Simulation summary

Formula  Case  Theory  Remark  Result
atomic H adsorbed on Ru(0001) precovered with 1.9 dmpd per nm²  1.59 nm² cell, dmpd: 2,4-dimethylpentadienyl  RPBE//rev-vdW-DF2  the same calculation in rev-vdW-DF2 missed its lab check on clean surfaces; the clean surface's cell may differ in width  change in adsorption energy from the clean surface (positive if weaker) 0.16 eV
amorphous In-Ga oxide (In:Ga = 1:1)  O atom (bonded to 1 In and 2 Ga; 3.58 Å from the defect) at an O vacancy holding one H (charge +1; as H on metal; the missing O was bonded to 2 In and 1 Ga; nearest metals Ga at 1.7 Å, In at 2.1 Å, In at 2.8 Å, Ga at 3.1 Å and Ga at 3.2 Å)  HSE06 on r2SCAN geometries  such values missed their lab check; a learned potential made the glass  quadrupole coupling C_Q of ¹⁷O 4.74 MHz